Calculated properties

r2SCAN+rVV10 predicts that Al(OiPr)3 adsorbed on hydroxylated α-Al2O3(0001), with 15.3 bridging OH per nm² (adsorbed as the whole molecule, 0.73 per square nanometre) (remark: not checked against measurements; counts from the monomer, though the vapour can be largely dimers) has an adsorption energy (negative if bound) of -3.01 eV. PBE0-D3(BJ)/SMD//B3LYP-D4 with no outer waters predicts that the aqueous conversion of [WOCl(OH)2(H2O)2] (distorted octahedral, doublet) to [WOCl(OH)2(H2O)] (square pyramidal, doublet) (mass-balanced with liquid-phase water) (remark: not checked against measurements) has a standard Gibbs energy change at 25 °C of 2.3 kJ/mol. r2SCAN+rVV10//rev-vdW-DF2 predicts that the step c-[CH2CH2CHCHCH](ad) → CpH(ad) + H(ad) on the (0001) facet of Co (remark: not checked against measurements) has a reaction energy (each species adsorbed separately) of -0.43 eV. HISS gives a Ga DB (As_2O back-bonded) near Al2O3/GaAs(001) with Ga termination (0.8 Å into the GaAs from interface 1, the upper cation-terminated (001) face of GaAs against Al2O3, total charge +1, reaction: Ga-H + H on an anion → bare Ga + H2) (remark: one path at one site in one model; not checked against measurements) a forward barrier of 0.86 eV, a reverse barrier of 0.02 eV and a reaction energy (final less initial state) of 0.83 eV. LAK on r2SCAN geometries gives an O atom (bonded to 2 In and 1 Ga at 1.82 to 2.14 Å) in InGaZnO4 in a low-density amorphous state at 4.75 g/cm³ (non-defective cell, melt-quench realization 7) (remark: such values missed their lab check; a learned potential made the glass) a quadrupole coupling C_Q of ¹⁷O of 4.07 MHz. optB88-vdW//rev-vdW-DF2 gives an adlayer of CN on Si-terminated TaSi2(10-12) (1.53 nm² cell) (remark: not checked against measurements; the surface itself rearranges; may be far too high, as forms that rebuild the surface were set aside) a mean formation energy per adsorbate (11.8 per nm², against CH4(g), NH3(g) and H2(g)) of 2.36 eV. r2SCAN-D4//ωB97X-D3(BJ) gives the gas-phase dissociative electron attachment e⁻ + ReI2 → ReI + I⁻ (remark: not checked against measurements; a ground state's spin is unsure) a thermochemical threshold energy at 0 K of 0.46 eV. r2SCAN ΔSCF gives a Zn atom (neighbours O at 2.05, 2.11, 2.13, 2.13 and 2.15 Å; nearest metal In at 2.92 Å; 2.95 Å from the defect) at interstitial H (charge +1; as a hydroxyl; nearest metals Zn at 2.7 Å, In at 2.7 Å, In at 2.9 Å, Zn at 3.0 Å and In at 3.2 Å) in amorphous In-Zn oxide (In:Zn = 2:1) (remark: not checked against measurements; a learned potential made the glass; without the cell's charged background, about 0.2 eV higher per unit of positive charge) a core-level Zn 2p binding-energy shift (relative to its element's mean in the defect-free film) of 0.17 eV.